Crystal  Symmetry  Case  Method  Remark  Result
Hg2Mg2S3Te  Cm  -  vdW-DF3-opt1  doubtful: it includes the strain energy of another functional's geometry  ΔEf -0.73 eV atom⁻¹
Sm2YMn4Sn4  Immm  -  r²SCAN  doubtful: it includes the strain energy of another functional's geometry  ΔEf -0.42 eV atom⁻¹
Pt7Ni  Fm-3m  -1% uniaxial strain along [111]  PBEsol  -  V/N 14.5 Å³/atom
Cu9In2Ge  I4/mmm  I4/mmm ordering, 56% unlike pairs  HSE06  doubtful: it includes the strain energy of another functional's geometry  ΔEf -0.01 eV atom⁻¹